Simulation summary

With r2SCAN, we obtain for orthorhombic AgCo₆Ir₄Rh in Fmm2 a calculated VBM–CBM gap of 0.00 eV.

With r²SCAN+D3(BJ)-ATM, we obtain for a free-standing 2D crystal of monoclinic S₄Se₂Sn₂Ta in C2/m (2-layer-thick film) a WF of 5.44 eV.

Calculations on tetragonal BrCl₄Cs₂GeI in I4mm with AM05 yield an effective mass of electrons of 0.52 m0.

With r2SCAN, we obtain for hexagonal Al₆La₂Zn₃ in P-62m a density of states within about 0.4 eV of the Fermi energy of 0.281 states/eV per atom.

Calculations on a substitutional Sb impurity at the Bi site (6-fold site) in monoclinic Ba₃Bi₄Li₄ in C2/m (substitution level 1/12) with vdW-DF3-opt2 yield a density of states within about 0.4 eV of the Fermi energy of 0.195 states/eV per atom.

With r2SCAN, we obtain for Y8SbB18 in C2/c (far pair) a density of states within about 0.4 eV of the Fermi energy of 0.248 states/eV per atom.

Calculations on a substitutional Pt impurity at the Cr site in rhombohedral potassium chromium disulfide in R3m (substitution level 1/7) with PBEsol+DMFT yield a largest screened d-shell local moment in the paramagnetic phase of 3.183 μB and a largest instantaneous d-shell magnetic moment of 3.381 μB.

Calculations on CsRbK4O2Cl2 in P4/m with PBEsol yield a K0 of 20 GPa.